Computed values

Na (Im-3m, cubic) / PBEsol / K_0 8 GPa [measured: bulk modulus 6.8 GPa (isothermal)]
2H-WTe2 / rev-vdW-DF2 / K_0 40 GPa